hexagonal niobium(II) sulfide (NbS) (P-6m2, #187), J ⟂ [0001] within the (11-20) surface plane, single crystal, Fuchs-Sondheimer-type diffuse surfaces with p = 0
functional: r2SCAN + a Boltzmann size-effect model
remark: not checked against measurements; its bulk resistivity comes from a calculation that missed its lab check
square-wire resistivity at 295 K and 5 nm linewidth: 43.2 μΩ-cm
square-wire resistivity at 295 K and 10 nm linewidth: 32.8 μΩ-cm
square-wire resistivity at 295 K and 20 nm linewidth: 27.7 μΩ-cm

Pt2Mo-type VNi2 (Immm, #71), J ⟂ [1-10] within the (111) surface plane, single crystal, Fuchs-Sondheimer-type diffuse surfaces with p = 0
functional: r2SCAN + a Boltzmann size-effect model
remark: not checked against measurements; its bulk resistivity comes from a calculation that missed its lab check
square-wire resistivity at 295 K and 5 nm linewidth: 97.4 μΩ-cm
square-wire resistivity at 295 K and 10 nm linewidth: 68.5 μΩ-cm
square-wire resistivity at 295 K and 20 nm linewidth: 54.1 μΩ-cm